DFT results

[DD-PBE0 on HSE06 geometries] anatase (TiO₂), Mn atom occupying a Ti lattice site, charge 0, spin 3/2, about D2d symmetry, nucleus: Ti with 6 O at 1.91 to 1.99 Å, 3.02 Å from the atom with the most spin, mean of 4 alike (remark: not checked against measurements): quadrupole coupling eQVzz/h of ⁴⁷Ti = 7.32 MHz